At the ωB97X-D3(BJ) level, gaseous AsCl2(hmds)⁺ (doublet, cation of: (bis(trimethylsilyl)amino)dichloroarsine) shows a Hirshfeld spin population on the bis(trimethylsilyl)amido ligand of 0.87.